Simulation summary

DFT-HSE06 predicts that a near-interfacial Ge DB with three back bonds to Si in a stack of SiO2 on strain-relaxed (001) Si0.75Ge0.25 (0.6 Å into the Si0.75Ge0.25 from interface 2) (remark: one site in one model; one charge is only metastable; this method failed its lab check on Si and SiC) has a vertical trap level above EV of Si0.75Ge0.25, charge state +1 → 0 of 0.56 eV, a lattice relaxation energy following the vertical +1 → 0 transition of 0.90 eV and a ΔQ (+1/0) of 8.0 amu^½ Å. ωB97X-D3(BJ) predicts that gaseous AlMe3(py) (name: trimethyl(pyridine)aluminium) has a zero point energy (ZPE) of 5.418 eV. PBEsol + Boltzmann transport with a constant mean free path predicts that CsCl-type YTl (r2SCAN structure) (remark: the same calculation in r2SCAN missed its lab check) has an apparent Hall density at T = 295 K based on the magnitude of the average RH of 2.14 ×10²² cm⁻³ and a 295 K Hall mobility per nm of MFP of 1.57 cm² V⁻¹ s⁻¹. transition-state theory on HSE06-D3(BJ)//r2SCAN+rVV10 gives Hf(NO3)4 adsorbed on a-Si3N4 surface bearing 4.3 NH2 groups and 4.3 NH groups per nm² (1.16 nm² cell) (remark: not checked against measurements; one patch of a glass that a learned potential made; the slab has a lower form) an activation energy of non-dissociative desorption at 250 °C (Arrhenius) of 1.73 eV, a log10 of the molecular desorption rate constant in s⁻¹ at 150 °C of -1.0, a log10 of the molecular desorption rate constant in s⁻¹ at 250 °C of 3.0, a log10 of the molecular desorption rate constant in s⁻¹ at 350 °C of 5.7 and a log10 of the molecular desorption rate constant in s⁻¹ at 450 °C of 7.6. DFT-PBEsol predicts that a Si vacancy defect (Vac_Si) in dizirconium silicide (Zr2Si) (I4/mcm, #140) (remark: the same calculation in r2SCAN missed its lab check on diffusion in compounds) has a migration energy Em (∥ c) of 1.62 eV and a defect formation energy plus migration barrier along the c axis, stoichiometric crystal at 300 °C of 4.05 eV. HISS gives a B interstitial (B_i) in monoclinic hafnium oxide (net spin 0 μB at charge +3 and 1 μB at charge +2, in a metastable form at charge +2) (remark: one charge is never the lowest (negative U); this method missed its lab check) an E(2+/3+) - E_VBM of 5.74 eV and an E_CBM - E(2+/3+) of 0.83 eV. r2SCAN+rVV10 gives aluminum cluster containing 5 atoms, supported on molybdenum(110) (lowest flat-lying form) a closest Al···Al contact within the cluster of 2.65 angstrom, a closest contact with a surface Mo atom of 2.60 angstrom, a cluster charge by Bader (QTAIM) partitioning of 1.97 e, a cluster net spin magnetic moment from Hirshfeld analysis of 0.0 Bohr magnetons and a cluster–support adhesion energy, E_adh (gas-phase cluster fixed in the adsorbed geometry as reference, positive for binding) of 13.89 eV. CCSD(T) with measured sublimation enthalpies predicts that the reaction Ir(MeCp)(chd)(g) → Ir(s) + chd(g) + cyclo[C(CH2)CHCHCHCH](g) + 1/2 H2(g) (chd: 1,3-cyclohexadiene) has a heat of reaction at 298 K (ΔH) of 1.29 eV. harmonic transition-state theory on RPBE//rev-vdW-DF2 gives the reaction SiCl* → Cl* + Si* on Si-terminated tetragonal MoSi2(112) precovered with 4.8 Si per nm² (1.24 nm² cell) (remark: an adsorbed state may be short-lived; the barrier may be far too high, as the path may not begin at the reactant's lowest pose; the surface itself rearranges; a lower path, on which other bonds change too, may exist) a log10(k_rev/s⁻¹) at 300 °C, per site at unit coverages of 1.5. LDA on r2SCAN+rVV10 geometries gives an isolated slab with 5 metal-atom layers built from bulk P42/nmc ZrO2 in the (101) orientation (indexed on a 3.6 × 3.6 × 5.2 Å cell, with 4 × (O replaced by 2 F) on each face per 45 Å² cell) (remark: not checked against measurements; it may have no barrier to the lower form; only metastable) a surface energy σ (mean of both faces, relative to the crystal and free HF and H2O at 0 K) of -0.93 J/m², a formation energy relative to bulk monoclinic P21/c and gas-phase HF and H2O at 0 K of -208.6 meV per cation, an oxygen-to-fluorine substitution energy of the bare film per O replaced by 2 F (reactant HF, byproduct H2O, negative if favorable) of -1.659 eV and an absolute vacuum-level difference between the two surfaces of 0.00 eV. HSE06 on r2SCAN+rVV10 geometries gives rock salt Al0.67Sc0.33N with Mg on 2.08% of the cation sites and Ti on 2.08% of the cation sites (stress-free, one quasi-random Al30Sc16TiMgN48 cell) (remark: the same calculation in r2SCAN+rVV10 missed its lab check) an energy relative to the wurtzite phase of 93.3 meV per formula unit. DFT-r2SCAN predicts that an In atom (bonded to 6 O; 3.84 Å from the defect) at interstitial H (charge +1; as a hydroxyl; nearest metals Zn at 2.4 Å, In at 2.4 Å, In at 2.7 Å, In at 2.8 Å and In at 3.0 Å) in amorphous indium gallium zinc oxide with an atomic ratio of In:Ga:Zn = 4:2:3 (remark: such values missed their lab check, which had only other elements; a learned potential made the glass) has a ¹¹⁵In NMR quadrupolar coupling parameter C_Q of -158 MHz and an EFG tensor asymmetry of 0.79. optB88-vdW//rev-vdW-DF2 gives splitting of chemisorbed AlF2I into adsorbed AlFI and a fluorine adatom on Al-terminated Al3Ta(110) (remark: this method puts whole depositions too far uphill) a reaction energy with each species adsorbed separately of 0.79 eV. DFT-r2SCAN predicts that the Σ3 (110)/(114)[1-10] asymmetric tilt grain boundary in fluorite NiSi2 has a min. Ni-Ni interatomic distance, d_min of 2.42 angstrom, a d_min(Ni-Si) of 2.20 angstrom and a min. Si-Si interatomic distance, d_min of 2.36 angstrom. r2SCAN with HSE06 band edges gives Rh on Ti's site in tetragonal BaTiO3 (P4mm) (in the growth that favours it most, with chemical potentials relative to the elements of -0.9 eV for Rh and -8.58 eV for Ti) (remark: the perfect host is probably unstable at 0 K; not checked against measurements) a formation energy (charge +2, Fermi level at VBM) of -1.76 eV, a formation energy (charge +1, Fermi level at VBM) of -0.90 eV, a formation energy (charge 0, Fermi level at VBM) of 0.29 eV, a formation energy (charge -1, Fermi level at VBM) of 1.63 eV, a formation energy (charge -2, Fermi level at VBM) of 4.60 eV and a defect formation energy with EF halfway between the VBM and CBM of -0.02 eV. r2SCAN+rVV10 gives MoO2Cl2 adsorbed on a full inhibitor layer of butanethiol (bound by BuSH + OH* → C4H9S* + H2O; 4.1 per nm²) on amorphous WO3, OH coverage 4.1 nm⁻² (native WOx model) (1.46 nm² cell) (remark: not checked against measurements; one patch of a glass that a learned potential made) a molecular E_ads, negative for exothermic adsorption of -0.80 eV. PBEsol on HSE06 geometries predicts that C on O's site next to Mg on Si's site in alpha-quartz SiO2 (P3221) (charge 0, spin 1, about C1 symmetry, nucleus: C with 1 O at 1.35 Å and 1 Si at 1.84 Å, part of the defect and with the most spin) (remark: the ground state is unsure) has an isotropic ¹³C hyperfine coupling constant of 159 MHz, a dipolar ¹³C hyperfine coupling constant T (A∥ = a_iso + 2T) of -36.6 MHz and an atomic spin population (Voronoi partitioning) of 1.497 electrons. r2SCAN+rVV10 gives wurtzite AlN with Sc on 25% of the cation sites ((0001) film at 0% biaxial strain, one quasi-random Al36Sc12N48 cell) (remark: not checked against measurements) an a lattice parameter of 3.220 angstrom and a lattice constant c of 4.997 angstrom. LAK on r2SCAN geometries gives an O atom (bonded to 3 In; 3.99 Å from the defect) at interstitial H (charge +1; as a hydroxyl; nearest metals In at 2.8 Å, Zn at 2.9 Å, In at 3.0 Å, Zn at 3.0 Å and In at 3.1 Å) in low-density a-InGaZnO4 model with ρ = 5.24 g·cm⁻³ (remark: such values missed their lab check; a learned potential made the glass; includes a lasting rearrangement of the glass) an electric quadrupole coupling constant C_Q of the O-17 nucleus of 3.84 MHz. rev-vdW-DF2 gives subsurface interstitial H under the Al/Ir-terminated IrAl(110) surface (the most weakly bound atom of an adsorbed layer of 9.8 H atoms/nm² (5 per cell), with the others left on the surface, most stable site 2.15 to 4.3 Å deep) (remark: this method missed its lab check on pure metals) an energy relative to adsorbed H of 1.73 eV. DFT-r2SCAN predicts that a Ti interstitial (Ti_i) in disilicon dinitride oxide (Si2ON2) (Cmc21, #36) (remark: the guest may have taken a host atom's site) has a QTAIM charge of the Ti atom with the defect in the -2 charge state of 1.73 e. DFT (LDA) predicts that layer-ordered wurtzite AlN with La on 25% of cation sites, all in every second (0001) cation layer (stress-free, Al36La12N48 cell) (remark: the same calculation in HSE06 missed its lab check) has a computed Eg (counting any defect levels) of 1.56 eV. DFT-HSE06 predicts that Rh on a lattice site (Rh_Si) in silicon (Si) (in its lowest form at each charge) (remark: the spin is unsure) has an E(-/0) - E_VBM of 0.89 eV, a pressure coefficient of the (0/-1) transition level relative to the valence band maximum of -11 meV/GPa and a pressure coefficient of the (0/-1) transition level relative to the conduction band, as depth below the CBM of -6 meV/GPa. In experiments on Si (Fd-3m), the defect level below the conduction band is 0.32 eV (single crystal, for Rh, acceptor, substitutional, quenched sample). ωB97M(2)//PBE0-D3(BJ) predicts that the gas-phase reaction MoHCl3(PMe3)2 → MoCl2(PMe3)2 + HCl (remark: not checked against measurements; the products need a change of spin) has a one-step enthalpic barrier at 298 K of 176.2 kJ mol⁻¹. DFT-r2SCAN predicts that substitutional aluminum (Al_In) near the interface in an amorphous HfO2-on-In2O3 stack, both layers amorphous (0.3 Å into the amorphous In2O3 from interface 1) (remark: one site in one model; shallow levels aren't counted) has a Fermi-level-independent charge state in the band gap of amorphous In2O3 of 0.00 e. transition-state theory on r2SCAN+rVV10 predicts that trichloro(cyclopentadienyl)hafnium adsorbed on O-terminated TiN(111) with 1 ML O on the sites of the next N layer and H on 1/3 of the O atoms (0.93 nm² cell) (remark: not checked against measurements) has an activation energy of non-dissociative desorption at 250 °C (Arrhenius) of 0.81 eV, a base-10 logarithm of the Arrhenius A factor for non-dissociative desorption in s⁻¹ at 250 °C of 17.8, a log10 of the molecular desorption rate constant in s⁻¹ at 150 °C of 8.1, a log10 of the molecular desorption rate constant in s⁻¹ at 250 °C of 10.0, a log10 of the molecular desorption rate constant in s⁻¹ at 350 °C of 11.2 and a log10 of the molecular desorption rate constant in s⁻¹ at 450 °C of 12.1. scalar-relativistic LDA predicts that an isolated pair of neutral In and Pt atoms (lowest electronic state found, classical scattering by the repulsive part of the potential, by centre-of-mass energy) (remark: not checked against measurements) has a momentum-transfer cross section at 100 eV of 5.55 Å², a momentum-transfer cross section at 300 eV of 3.68 Å², a momentum-transfer cross section at 1000 eV of 2.13 Å² and a momentum-transfer cross section at 3000 eV of 1.20 Å². ωB97X-D3(BJ) gives gaseous SiF3(NEtMe) (name: (ethylmethylamino)trifluorosilane) a Si(center)–F(ligand) distance of 1.583 angstrom, a Si-N internuclear distance of 1.673 angstrom, a minimum F-Si-F angle of 105 deg, a maximum bond angle θ(F-Si-F) of 109 deg, a smallest fluorine–silicon–nitrogen angle of 110 deg and a maximum F-Si-N angle of 116 deg. DFT-r2SCAN gives the jump of one host Si atom into a neighboring Si vacancy in vanadium disilicide (VSi2) (P6222, #180) (2.47 Å jump with fractional vector 0.33, 0.16, 0.33) (remark: not checked against measurements) a migration energy Em of 0.81 eV. transition-state theory on CCSD(T)//PBE0-D3(BJ) gives the gas-phase reaction AlH3(NEtMe2) + H2O → AlH2(OH)(NEtMe2) + H2 (remark: not checked against measurements; the barrier from the reactants' complex may be much higher) a base-10 logarithm of the per-molecule reaction rate in s⁻¹ at 200 °C and p(co-reactant) = 100 Pa of -2.3, a base-10 logarithm of the per-molecule reaction rate in s⁻¹ at 300 °C and p(co-reactant) = 100 Pa of -1.5 and a base-10 logarithm of the per-molecule reaction rate in s⁻¹ at 400 °C and p(co-reactant) = 100 Pa of -0.9. DFT-HSE06 predicts that Sc on a lattice site (Sc_C) in cubic diamond (carbon) (charge -1) (remark: from a small supercell, whose images affect the defect strongly) has a Sc-C bond length (4 nearest C atoms) of 1.88 angstrom and a harmonic scandium–carbon stretch constant for the 4 closest carbon atoms of 29.3 eV/Å². harmonic transition-state theory on r2SCAN+rVV10//rev-vdW-DF2 predicts that the reaction CoH(PF3)* → Co(PF3)* + H* on Al/Co-terminated CoAl(110) (remark: the same calculation in rev-vdW-DF2 missed its lab check on barriers; the energy of spin polarization is rev-vdW-DF2's; the program warned about an electronic state; may be too high, as its change with spin is borrowed; the slab's lower magnetic state isn't used) has a log10(k_rev/s⁻¹) at 300 °C, per site at unit coverages of 10.5.